Ga₆NP₂As₃ in Cm | r2SCAN+D3(BJ) (remark: doubtful: it includes the strain energy of another functional's geometry) | enthalpy of formation -0.36 eV per atom
AgAl₃ in C2/m | SevenNet-0 (machine-learned potential) (remark: doubtful: it relaxed to a cell whose proportions differ from the given one's by over 8%) | enthalpy of formation 0.00 eV per atom
Cs2GeCS in P-6m2 | PBEsol | enthalpy of formation 0.32 eV per atom
theta-Al2O3 in C2/m | PW91 (remark: doubtful: it includes the strain energy of another functional's geometry) | enthalpy of formation -3.12 eV per atom; vs lab value: Al2O3 (rhombohedral, R-3c): formation enthalpy = -1675.7 kJ/mol (298 K)
Ta₂WN₃ in P6̄2m | PBEsol | enthalpy of formation -1.04 eV per atom
Mg₂CdAg₃ in P3̄m1 | PET-MAD-S 1.6 (machine-learned potential) | enthalpy of formation -0.17 eV per atom
RuIr2NiAl4 in R-3m | PET-OMat-S (machine-learned potential) | enthalpy of formation -0.84 eV per atom
Pb₇S₆Se in R3̄m | SCAN (remark: doubtful: it includes the strain energy of another functional's geometry) | enthalpy of formation -0.59 eV per atom
MgZn2O3 in Cmc21 | PBEsol (remark: doubtful: it includes the strain energy of another functional's geometry) | enthalpy of formation -1.90 eV per atom
PtAu₂Cu₉ in P3̄m1 | PBEsol | enthalpy of formation -0.09 eV per atom
Sc₂AlInSi₄O₁₄ in C2 | MS2 (remark: doubtful: it includes the strain energy of another functional's geometry) | enthalpy of formation -2.84 eV per atom
Cs₂AgTiF₆ in Fm3̄m | PBE | enthalpy of formation -2.68 eV per atom